Simulation summary

1. InGaZnO$_{4}$ (amorphous, initially bare) after 2-for-1 substitution of Cl for O at 7.7 O sites per square nanometer, removal of one surface atom as InCl3(g), periodic surface cell, 1.16 nm² in area: RPBE//r2SCAN+rVV10 (remark: not checked against measurements; a rebuilt layer, which a real surface needn't reach; an upper bound; one patch of a glass that a learned potential made) removal energy (at the easiest site found, with any ligands taken from the surface) 0.28 eV
2. single gas-phase pair of neutral Mo and Os atoms, lowest-energy state found, zero impact parameter, as a function of c.m. collision energy: scalar-relativistic LDA (remark: not checked against measurements) distance of closest approach (at 300 eV) 0.942 Å, distance of closest approach (at 1000 eV) 0.717 Å, distance of closest approach (at 3000 eV) 0.527 Å
3. β-gallium sesquioxide (space group #12), vacant gallium site, charge +2, spin 3/2, on the Ga site with 4 O at a mean 1.84 Å, about C1 symmetry, nucleus: O with 1 O at 1.31 Å, 6.47 Å from the atom with the most spin: HSE06 (remark: a lower, rearranged state exists; the state is in doubt; the ground state is unsure) isotropic ¹⁷O hyperfine coupling a -18.1 MHz, axial ¹⁷O hyperfine coupling b (A∥ = a + 2b) -35.3 MHz, quadrupole coupling eQVzz/h of ¹⁷O 16.6 MHz, field-gradient asymmetry η 0.73, net spin on the atom (in its Voronoi cell) 0.627 electrons, net s spin on the atom (in its PAW sphere) 0.011 electrons
4. GaEt3 adsorbed on Ir(111), with a quarter layer of O in fcc hollows (2×2), coverage 0.98 per nm², reacted: split into GaC2H5 (on Ir and O), C2H5 (on O) and C2H5 (on Ir), 2 Ga-C bonds opened: r2SCAN+rVV10 (remark: not checked against measurements; other products may be lower) reactive adsorption energy from the gas (negative if exothermic) -3.93 eV
5. oxygen-vacancy–hydrogen complex near the interface of an amorphous Al$_{2}$O$_{3}$ film on amorphous InGaZnO$_{4}$, in the amorphous Al$_{2}$O$_{3}$, 2.0 Å away from interface 1: HSE06 (remark: one site in one model; a lower structure may be missing; the passivant doesn't stay bonded at the defect; binding against interstitial H probably comes from the glass's unlike sites, not an attraction; includes a wider rearrangement of the stack; its depth differs with its charge; not checked against measurements) binding energy (positive if bound) relative to interstitial H 5.2 Å into the amorphous Al2O3 (Fermi level at mid-gap of amorphous InGaZnO4) 1.55 eV
6. gas-phase ion-pair dissociation e⁻ + VI$_{4}$ → VI$_{3}$⁺ + I⁻ + e⁻: B2GP-PLYP-D3(BJ)//ωB97X-D3(BJ) (remark: not checked against measurements; spin-contaminated) thermochemical threshold energy at 0 K 7.45 eV
7. gaseous AsFCl, name: chlorofluoroarsenic: ωB97X-D3(BJ) zero-point energy 0.084 eV
8. gas-phase ion-pair formation e⁻ + ZnEt(NHtBu) → Zn(NHtBu)⁻ + C2H5⁺ + e⁻: ωB97M-V//ωB97X-D3(BJ) (remark: not checked against measurements) thermochemical threshold energy at 0 K 9.70 eV
9. F⁻ attack on Ge(OH)$_{3}$-H in water with cleavage of the Ge–H bond, extra explicit waters: 3, etchant: 1 M, mechanism: associative: PBE0-D3(BJ)/SMD//B3LYP-D4 (remark: this method missed its lab check) Gibbs energy of the product complex relative to the separated reactants (25 °C) 8.6 kJ/mol
10. 3C-carborundum (space group #216), migration of the nitrogen interstitial, path: the lowest for long-range travel, charge 0: PBEsol (remark: not checked against measurements) migration barrier 1.60 eV
11. hcp Ru(11-20) with one adsorbed N atom per cell, 80 Å² surface cell: PBEsol + Boltzmann transport (remark: the same calculation in r2SCAN missed its lab check) diffuseness 1 - p of electron scattering (share of drift momentum lost, 0 if specular) 0.783, added resistivity times thickness per surface of a thick film (averaged over current directions) 6.05 μΩ cm nm, added resistivity times thickness per surface of a thick film (current along [0001]) 3.10 μΩ cm nm, added resistivity times thickness per surface of a thick film (current along [1-100]) 9.01 μΩ cm nm, diffuse-scattering cross-section per defect 13.2 Å², rise in resistivity times thickness over the clean surface's, scaled to one defect per nm² 1.02 μΩ cm nm
12. methyl-functionalized amorphous SiO$_{2}$ representing SiOCH (Si-CH$_{3}$ density 2.8 nm⁻², OH density 1.4 nm⁻²) after the surface reaction O-H* + WF$_{6}$ → O-WF$_{5}$* + HF, H2 adsorbed, 1.45 nm² of surface per supercell: r2SCAN+rVV10 (remark: one patch of a glass that a learned potential made; the slab may have a lower form) shortest distance from the molecule's H to the surface's O 2.85 Å, net Bader charge of the adsorbed molecule 0.00 e
13. wurtzite AlN with Gd on 8.33% of the cation sites, (0001) film at -1% biaxial strain, one quasi-random Al44Gd4N48 cell: PBEsol (remark: not checked against measurements) longitudinal sound speed along c at open circuit 9.44 km/s
14. solid Ti(C14H25N2)2(NMe2)2 (C14H25N2 has SMILES CC(=NC1CCCCC1)[N-]C1CCCCC1), crystallizing as discrete molecules in P21, with Z = 2 for the primitive cell: r2SCAN+rVV10//rev-vdW-DF2 (remark: the same calculation in rev-vdW-DF2 missed its lab check on differences between like compounds) static sublimation energy (no vibrations) 175.7 kJ/mol, sublimation enthalpy at 298 K (estimated as the static energy minus 2RT) 170.7 kJ/mol
15. (11$\bar{2}$5) TB in WC-type TaN: r2SCAN (remark: not checked against measurements) grain boundary energy 3.011 J/m², excess volume per area 0.39 Å
16. CH$_{2}$CHCCH* → CHCHCCH* + H* on Cu(111): harmonic transition-state theory on rev-vdW-DF2 (remark: this method missed its lab check on barriers) log10 of the forward rate constant in s⁻¹ (200 °C) 0.7, log10 of the forward rate constant in s⁻¹ (300 °C) 2.8, log10 of the forward rate constant in s⁻¹ (400 °C) 4.3, log10 of the backward rate constant in s⁻¹ (300 °C, per site at unit coverages) 7.4, log10 of the reaction probability per collision from the gas (300 °C) -2.7
17. amorphous Si$_{3}$N$_{4}$ film surface with NH$_{2}$ and NH site densities of 4.3 and 4.3 nm⁻², respectively, reaction [C4H11O3Si]* + Ru(tmm)(CO)3 → [C4H11O3Si]Ru(tmm)(CO)2* + CO (Ru(tmm)(CO)3 = tricarbonyl(trimethylenemethane)ruthenium) at a full inhibitor layer of butyltrihydroxysilane (bound by Si(nBu)(OH)3 + NH2* → SiC4H11O3* + NH3; 3.4 per nm²), less one molecule per cell,, 1.16 nm² supercell, gas pressure 10 Pa: transition-state theory on HSE06-D3(BJ)//r2SCAN+rVV10 (remark: not checked against measurements; its edge-sharing tetrahedra may be unusually reactive; one patch of a glass that a learned potential made; the reference layer relaxed to a lower form; the slab has a lower form; with estimated vibrations) Arrhenius activation energy of the reaction from the adsorbed state (250 °C) 1.93 eV, log10 of the rate constant of the reaction from the adsorbed state in s⁻¹ (250 °C) -5.1, log10 of the reverse rate constant in s⁻¹ (250 °C) 9.1, log10 of the reaction probability per collision (250 °C) -17.0
18. single Hf atom on S-deficient freestanding monolayer 1H-WS$_{2}$, two neighbouring S atoms removed from the top surface, at the saddle point for penetration through the sheet: r2SCAN+rVV10 deformation energy of the sheet 6.36 eV
19. cubic zinc-blende GaN with 8.33% of the cations substituted by Ca and 8.33% by Zr, zero stress, one Ga$_{40}$Ca$_{4}$Zr$_{4}$N$_{48}$ special quasirandom structure (SQS): r2SCAN+rVV10 effective coordination number of Ga 4.0, mean bond length of Ga 1.956 Å, effective coordination number of Zr 4.0, mean bond length of Zr 2.059 Å, effective coordination number of Ca 4.0, mean bond length of Ca 2.262 Å
20. non-crystalline In–Ga–Zn oxide with [In]:[Ga]:[Zn] = 1:3:2, O atom (bonded to 1 In and 2 Ga at 1.82 to 2.25 Å), defect-free quenched configuration #1: r2SCAN with semicore states (remark: such values missed their lab check; a learned potential made the glass) quadrupole coupling C_Q of ¹⁷O 4.87 MHz
21. 3C-SiC:B (F-43m, 0.926% of Si sites, [B] = 4.5×10²⁰ cm⁻³), neutral dopants arranged periodically, fixed undoped r2SCAN cell, without spin-orbit interaction: LAK on r2SCAN geometries (remark: not checked against measurements) number of free holes per dopant 1
22. baddeleyite-type hafnium(IV) oxide, nitrogen–magnesium defect pair (N$_\text{O}$–Mg$_\text{Hf}$), energetically preferred configuration in each charge state: r2SCAN (remark: the supercell may bias an open shell's anisotropy; not checked against measurements) slope of the formation energy with tensile biaxial strain in the (001) plane (charge +2, Fermi level at the valence band top) -110 meV/%, slope of the formation energy with tensile strain under uniaxial stress along [100] (charge +2, Fermi level at the valence band top) -15 meV/%
23. non-crystalline In–Ga–Zn oxide with [In]:[Ga]:[Zn] = 1:2:1, In atom (with a share of the trapped electrons; neighbours O at 2.14, 2.21, 2.33 and 2.42 Å; nearest metal Zn at 2.57 Å; 2.78 Å from the defect) at interstitial H (charge -1; as a hydroxyl; nearest metals Ga at 2.5 Å, Ga at 2.6 Å, Zn at 2.6 Å, In at 2.8 Å and Ga at 2.8 Å): r2SCAN ΔSCF (remark: not checked against measurements; a learned potential made the glass; it may ionize in a larger cell; metals trap two of the electrons, and in HSE06 such forms are almost never as stable as charge +1; without the cell's charged background, about 0.2 eV higher per unit of positive charge) core-level In 3d binding-energy shift (relative to its element's mean in the defect-free film) -0.84 eV
24. clean (110) facet of Mo, reaction Mo(NMe2)4 → Mo(NMe2)3* + NMe2* (Mo(NMe2)4 = tetrakis(dimethylamido)molybdenum) at a full inhibitor layer of butanethiol (bound by BuSH → C4H9S* + ½ H2; 5.9 per nm²), less one molecule per cell,, 1.54 nm² of surface per supercell: rev-vdW-DF2//r2SCAN+rVV10 (remark: not checked against measurements; from a constrained structure, not a true saddle; its electronic state is in doubt) activation barrier (from the adsorbed state) 6.38 eV